compound; system; theory; remark; ⁶⁷Zn NQCC (C_Q) [MHz]; ηQ
InGaZnO₄ quenched into the amorphous state at 3 K ps⁻¹; "Zn atom (bonded to 4 O and 1 H; to 4 O without the defect; 1.94 Å from the defect) at an O vacancy holding one H (charge -1; as H on metal; the missing O was bonded to 1 In, 1 Ga and 2 Zn; nearest metals Zn at 1.6 Å, Zn at 1.9 Å, Ga at 2.2 Å, In at 2.6 Å and Ga at 3.0 Å)"; DFT-r2SCAN; "such values missed their lab check; a learned potential made the glass; metals trap two of the electrons, and in HSE06 such forms are almost never as stable as charge +1"; 22.9; 0.66